First-principles data

| Compound | Theory | Remark | Result |
|---|---|---|---|
| non-crystalline indium hafnium zirconium oxide (Hf/(In+Hf+Zr) = 0.24, Zr/(In+Hf+Zr) = 0.11) | r2SCAN | a learned potential made the glass | static dielectric constant 17.4 |
| non-crystalline lanthanum hafnium yttrium oxide (Hf/(La+Hf+Y) = 0.29, Y/(La+Hf+Y) = 0.13) | r2SCAN with HSE06's shift | a learned potential made the glass | calculated optical band gap (Tauc) 5.29 eV; refractive index (633 nm) 2.052 |